Computed values

Formula & Space group & System & Functional & Remark & Result \\
\hline
Pd$_{14}$VSc & P4/mmm & - & AM05 & - & density of states within about 0.4 eV of the Fermi level 1.178 states/eV per atom; spin polarisation near the Fermi level 6.88 %; largest spin moment on one atom 0.710 μB \\
Hf$_2$SrN$_3$ & C2/m & F$_\text{N}$ defect (4-fold site), 1 in 15 & HSE & - & density of states within about 0.4 eV of the Fermi level 0.208 states/eV per atom \\
Ni$_7$Co$_2$Fe$_2$Mn & P4/mmm & Ru$_\text{Fe}$ defect, 1 in 8 & GGA-PBEsol & - & density of states within about 0.4 eV of the Fermi level 0.993 states/eV per atom; spin polarisation near the Fermi level -16.11 %; net spin moment of the cell 61.48 μB; largest spin moment on one atom 3.146 μB \\
PtSrAs$_2$ & Cmcm & - & GGA-PBEsol & - & density of states within about 0.4 eV of the Fermi level 0.333 states/eV per atom \\
CoTiSi & P-62m & - & optB88-vdW & - & density of states within about 0.4 eV of the Fermi level 0.709 states/eV per atom \\
V$_3$Zr$_2$Hf$_3$N$_8$ & R3m & O$_\text{N}$ defect (site 5 of 8), 12.5% O & GGA-PBEsol & - & density of states within about 0.4 eV of the Fermi level 0.493 states/eV per atom; spin polarisation near the Fermi level 0.59 % \\
TiZrHf$_2$Te$_8$ & - & neutral v$_\text{Hf}$ defect in a sheet, 36-atom cell & HSE & - & density of states within about 0.4 eV of the Fermi level 0.275 states/eV per atom \\
Mn$_6$B$_2$Si & Immm & neutral v$_\text{Si}$ defect (12-fold site), 36-atom cell & HSE & - & density of states within about 0.4 eV of the Fermi level 0.282 states/eV per atom; spin polarisation near the Fermi level -20.37 %; net spin moment of the cell 56.78 μB; largest spin moment on one atom 3.090 μB \\
ZrHf$_3$S$_7$Te & P3m1 & Se$_\text{S}$ defect (site 4 of 7), 1 in 28 & HSE06+D3(BJ) & - & density of states within about 0.4 eV of the Fermi level 0.125 states/eV per atom \\
MoTaC$_2$ & P2 & - & r²SCAN & - & density of states within about 0.4 eV of the Fermi level 0.570 states/eV per atom; shear modulus (Hill average) 181.1 GPa; Young's modulus (Hill average) 459.3 GPa; Poisson's ratio (Hill average) 0.269; longitudinal speed of sound in a polycrystal 7.067 km/s; transverse speed of sound in a polycrystal 3.976 km/s \\
In$_3$N$_2$P & Cmc2$_1$ & Mg$_\text{In}$ defect (site 3 of 3), 1 in 12 & LDA & - & density of states within about 0.4 eV of the Fermi level 0.107 states/eV per atom \\
InPtF$_6$ & C2/m & - & r²SCAN+D3(BJ) & doubtful: a missing or small moment may come from starting with too little spin, or none & density of states within about 0.4 eV of the Fermi level 0.342 states/eV per atom \\
Al$_2$AgTi & P4/mmm & neutral v$_\text{Ti}$ defect, 32-atom cell & r²SCAN & - & density of states within about 0.4 eV of the Fermi level 0.450 states/eV per atom \\
Ru$_3$V$_2$ & I4/mmm & - & HISS & - & density of states within about 0.4 eV of the Fermi level 0.421 states/eV per atom \\
InAgMg$_{14}$ & P4/mmm & - & GGA-PBEsol & - & density of states within about 0.4 eV of the Fermi level 0.418 states/eV per atom \\
NiPtFe$_3$Mn$_3$ & P4mm & - & GGA-PBEsol & - & density of states within about 0.4 eV of the Fermi level 1.257 states/eV per atom; spin polarisation near the Fermi level -6.72 %; largest spin moment on one atom 2.060 μB \\